SevenNet-0 (machine-learned potential) run on BaCaHf2O6 (space group Pmm2) finished: G_VRH = 75.15 GPa, VRH Young's modulus = 192.4 GPa, isotropic Poisson ratio (VRH) = 0.280, longitudinal sound speed in the polycrystalline material = 5.830 km/s, polycrystalline transverse sound velocity = 3.222 km/s, Debye temperature ΘD from the average sound velocity = 438.7 K
PET-OMAD-S (machine-learned potential) run on orthorhombic C4Hf2NbTa (space group Imm2) finished: G_VRH = 163.6 GPa, VRH Young's modulus = 405.6 GPa, maximum phonon frequency at Γ (simulation cell) = 659.4 cm⁻¹, ΔE vs. P4/mmm order = 0.578 meV atom⁻¹
rev-vdW-DF2 run on hexagonal CrMoTe4 (space group P-6m2), [11-20]–[1-100] shear strain: +2.25% finished: density of states within about 0.2 eV of the Fermi energy = 0.410 states/eV per atom, DOS spin polarization near EF = 67.18 %, largest local spin magnetic moment μ_spin = 2.310 μB, strain-induced change in total energy = 1.199 meV atom⁻¹, shear stress = 0.708 GPa
optB86b-vdW run on cubic Al3RuTa4 (space group Im-3m) finished: atomic volume = 16.3 A^3/atom